DFT results

Crystal	Space group	Case	Functional	Remark	Result
WNi3Zn2	P4/mmm	-	r²SCAN	-	density of states within about 0.2 eV of the Fermi level 0.544 states/eV per atom
AgCu2PS4	Pmn21	Mn at the P position, 1 in every 4 substituted	r²SCAN	-	substitution energy -0.49 eV
WTiSi2	Pmn21	-	MACE-MPA-0 (machine-learned potential)	doubtful: it relaxed to a cell whose proportions differ from the given one's by over 8%	shear modulus (Hill average) 76.46 GPa; Young's modulus (Hill average) 200.0 GPa; Poisson's ratio (Hill average) 0.308; longitudinal speed of sound in a polycrystal 5.752 km/s; transverse speed of sound in a polycrystal 3.031 km/s; elastic Debye temperature 415.1 K
(100)-oriented Li2SrAsH surface	Cmcm	slab thickness = 4.2 Å	HSE	-	electron affinity 1.82 eV
Ba5RhAu2	Pbam	neutral Ba monovacancy (next to 2 Rh), 32 atoms per supercell	r²SCAN	-	density of states within about 0.4 eV of the Fermi level 0.673 states/eV per atom
Ti2V4Pd3	Fmm2	-	optB88-vdW	-	density of states within about 0.4 eV of the Fermi level 1.410 states/eV per atom
(100)-oriented BaYBi surface	I4/mmm	slab thickness = 9.8 Å	r²SCAN	-	mean distance to the nearest neighbour 3.407 Å; distance between the film's outermost nuclei 8.073 Å; shortest distance between two atoms 3.259 Å
(11-20)-oriented Ru2Rh2Co3 surface	R3m	slab thickness = 3.9 Å	vdW-DF2	-	density of states within about 0.2 eV of the Fermi level 1.624 states/eV per atom; spin polarisation near the Fermi level -24.58 %; largest spin moment on one atom 1.868 μB
(001)-oriented BaCuBSe3 surface	C2/m	slab thickness = 7.1 Å	r2SCAN+D4+SOC	-	ionization potential 4.38 eV
thoreaulite (Ta2SnO6)	-	-	r²SCAN	-	calculated band gap 2.44 eV
PdAl3	Pnma	(100) surface, 13.4 Å film	LDA	-	work function 4.08 eV
(100)-oriented LiCe2O3H surface	Immm	slab thickness = 8.6 Å	GGA-PBEsol	-	distance between the film's outermost nuclei 7.816 Å; shortest distance between two atoms 1.722 Å
Tl2TeCl2Br4	C2/m	Cd at the Tl position, 1 in every 8 substituted	GGA-PBEsol	-	substitution energy 1.18 eV
Nb6Fe2CuNi	Fmm2	-	GAM	-	calculated band gap 0.00 eV
W2MoVSe8	Pmm2	neutral W monovacancy (site 1 of 2), 24 atoms per supercell	rVV10	-	density of states within about 0.4 eV of the Fermi level 0.672 states/eV per atom
ordered USi0.5Ge0.5O4	I-4	N at the O position (next to 1 Ge), doped with 12.5% nitrogen	AK13	-	calculated widest gap near the Fermi level 0.995 eV; calculated gap between filled and empty levels 0.104 eV